Calculated properties

formula	space group	case	functional	remark	result
Mg2Au4SiGeS6Se2	Cm	-	HSE06	-	mean atomic volume 23 A^3/atom
TlAt	Fm-3m	neutral Tl-on-At antisite defect, simulation box of 32 atoms	r2SCAN	doubtful: the cell's symmetry or starting geometry may have kept it from a lower structure	average outward movement of the atoms coordinating the defect site -0.072 Å; maximum atomic displacement in the host lattice 0.072 Å
Al7CuPt4	R3m	neutral O interstitial, simulation box of 48 atoms	PBEsol	-	average DOS within approximately ±0.4 eV of the Fermi level 0.381 states/eV per atom
Al5Ni2Zr	I4/mmm	(100) facet, film thickness 4.0 Å	r2SCAN	-	E_surf 1.9 J m-2